Calculated properties

Task: estimate the PBE0-D3(BJ)//ωB97X-D3(BJ) result for the gas-phase dissociative ionization e⁻ + n-C6H14 → nBu⁺ (rearranged) + C2H5 + 2 e⁻ (parent molecule: hexane).
Answer: 0 K thermochemical threshold energy 10.62 eV